Calculated properties

- trigonal CsLaSe$_2$ (P$\bar{3}$m1), lattice parameters set to CsYSe$_2$ values: DFT-r2SCAN mean distance to the nearest neighbour 3.114 Å, mean distance from the La site to its 6 nearest neighbours 2.972 Å
- monoclinic SrYScTe$_4$ (P2/m), +2.4% biaxial strain parallel to (001), zero out-of-plane strain: DFT-HSE06 mean distance to the nearest neighbour 3.056 Å, shortest distance from Y to its first shell of neighbours 3.061 Å, longest distance from Y to its first shell of neighbours 3.117 Å
- stannite copper zinc germanium selenide (I$\bar{4}$2m), +2% biaxial strain parallel to (001), zero out-of-plane strain: DFT-r2SCAN mean distance to the nearest neighbour 2.437 Å, shortest distance from Zn to its first shell of neighbours 2.516 Å, longest distance from Zn to its first shell of neighbours 2.516 Å
- orthorhombic barium zincate (Cmcm), -1.5% biaxial strain parallel to (001), zero out-of-plane strain: DFT-HSE06 mean distance to the nearest neighbour 2.162 Å, shortest distance from Ba to its first shell of neighbours 2.717 Å, longest distance from Ba to its first shell of neighbours 2.719 Å
- CaYTiPt2 (I-4m2), on the lattice of CaScTiPt2: DFT-r2SCAN mean distance to the nearest neighbour 2.746 Å, mean distance from the Y site to its 4 nearest neighbours 2.643 Å
- trigonal InAl$_3$N$_2$As$_2$ (P3m1), lattice parameters set to GaAl$_3$N$_2$As$_2$ values: DFT-r2SCAN mean distance to the nearest neighbour 2.036 Å, mean distance from the In site to its 3 nearest neighbours 2.163 Å
- tetragonal Hg$_4$S$_3$Se (I4/mmm), lattice parameters set to Cd$_4$S$_3$Se values: DFT-r2SCAN mean distance to the nearest neighbour 2.730 Å, mean distance from the Hg site to its 6 nearest neighbours 2.757 Å
- cubic V$_3$As (Pm$\bar{3}$n), lattice parameters set to V$_3$P values: DFT-r2SCAN mean distance to the nearest neighbour 2.368 Å, mean distance from the As site to its 12 nearest neighbours 2.571 Å
- monoclinic SrBi$_2$O$_4$ (C2/m), lattice parameters set to CaBi$_2$O$_4$ values: DFT-r2SCAN mean distance to the nearest neighbour 2.202 Å, mean distance from the Sr site to its 6 nearest neighbours 2.448 Å
- 1T-hafnium disulfide, strained +3.6% in shear between [1$\bar{1}$00] and [11$\bar{2}$0]: r²SCAN+D3(BJ) mean distance to the nearest neighbour 2.519 Å, shortest distance from Hf to its first shell of neighbours 2.519 Å, longest distance from Hf to its first shell of neighbours 2.550 Å
- tetragonal ScZrCoZn (P4mm), strained +4.5% in shear between [001] and [100]: DFT-r2SCAN mean distance to the nearest neighbour 2.745 Å, shortest distance from Zn to its first shell of neighbours 2.833 Å, longest distance from Zn to its first shell of neighbours 3.315 Å
- orthorhombic Zr$_4$RuCu (Cmmm), +1% biaxial strain parallel to (100), zero out-of-plane strain: DFT-r2SCAN mean distance to the nearest neighbour 2.843 Å, shortest distance from Zr to its first shell of neighbours 2.840 Å, longest distance from Zr to its first shell of neighbours 3.318 Å
- rhombohedral LiCdSeI (R3m), lattice parameters set to LiHgSeI values: DFT-r2SCAN mean distance to the nearest neighbour 2.616 Å, mean distance from the Cd site to its 3 nearest neighbours 2.653 Å
- cubic CoPtGe (F$\bar{4}$3m), lattice parameters set to RhPtGe values: DFT-r2SCAN mean distance to the nearest neighbour 2.491 Å, mean distance from the Co site to its 4 nearest neighbours 2.491 Å
- cubic Ba$_4$Cu (Pm$\bar{3}$m), lattice parameters set to Ba$_4$Pt values: DFT-r2SCAN mean distance to the nearest neighbour 3.452 Å, mean distance from the Cu site to its 6 nearest neighbours 3.188 Å
- RuPt (Pmma), on the lattice of RuRh: DFT-r2SCAN mean distance to the nearest neighbour 2.629 Å, mean distance from the Pt site to its 12 nearest neighbours 2.682 Å
- tetragonal Ba$_2$HfSe$_4$ (I4/mmm), +1.5% biaxial strain parallel to (001), zero out-of-plane strain: DFT-HSE06 mean distance to the nearest neighbour 2.805 Å, shortest distance from Se to its first shell of neighbours 2.622 Å, longest distance from Se to its first shell of neighbours 2.675 Å
- rhombohedral PbIn$_4$P$_4$Se (R3m), lattice parameters set to CdIn$_4$P$_4$Se values: DFT-HSE06 mean distance to the nearest neighbour 2.556 Å, mean distance from the Pb site to its 4 nearest neighbours 2.831 Å
- rhombohedral Ga$_2$In$_2$AlN$_5$ (R$\bar{3}$m), lattice parameters set to Sc$_2$In$_2$AlN$_5$ values: DFT-HSE06 mean distance to the nearest neighbour 2.213 Å, mean distance from the Ga site to its 6 nearest neighbours 2.198 Å
- Sc2MnAgC (P4/mmm), +1.5% uniaxial strain along [001], other dimensions held: DFT-r2SCAN mean distance to the nearest neighbour 2.309 Å, shortest distance from Mn to its first shell of neighbours 1.977 Å, longest distance from Mn to its first shell of neighbours 1.977 Å
- CaCu5-type SrPt$_5$, +2.4% biaxial strain parallel to (10$\bar{1}$0), zero out-of-plane strain: DFT-r2SCAN mean distance to the nearest neighbour 2.803 Å, shortest distance from Sr to its first shell of neighbours 3.150 Å, longest distance from Sr to its first shell of neighbours 3.573 Å
- tetragonal Ta$_2$Se (P4/nmm), +3% biaxial strain parallel to (001), zero out-of-plane strain: r²SCAN+D3(BJ) mean distance to the nearest neighbour 2.738 Å, shortest distance from Se to its first shell of neighbours 2.717 Å, longest distance from Se to its first shell of neighbours 2.781 Å
- tetragonal In$_2$BP$_3$ (I$\bar{4}$m2), -3.6% biaxial strain parallel to (001), zero out-of-plane strain: DFT-PBEsol mean distance to the nearest neighbour 2.245 Å, shortest distance from B to its first shell of neighbours 2.064 Å, longest distance from B to its first shell of neighbours 2.064 Å
- ScIn3O6 (R3), on the lattice of YIn3O6: DFT-r2SCAN mean distance to the nearest neighbour 2.147 Å, mean distance from the Sc site to its 6 nearest neighbours 2.174 Å